Simulation summary

With r2SCAN+rVV10, we obtain for the etch step (*Ge)2(*SiH)Ge• + CH3F(g) → (*Ge)2(*SiH)GeF + CH3(g) (the dangling bond taking F from CH3F) on Si0.5Ge0.5(100)-(2×1), with one H on each dimer atom (1.22 nm² cell) (remark: one random arrangement of the alloy) a Ge-F distance at the transition state (a bond that the reaction forms) of 2.04 Å, a F-C distance at the transition state (a bond that the reaction breaks) of 1.76 Å and a lower bound on the transition state's imaginary frequency of 655 cm-1.